Computed values

- gas-phase reaction AlH3(thf) → AlH3 + THF, thf: tetrahydrofuran: ωB97M-V//PBE0-D3(BJ) (remark: this method missed its lab check) Gibbs energy of reaction at 500 K and 1 bar 39 kJ/mol, Gibbs energy of reaction at 700 K and 1 bar 12 kJ/mol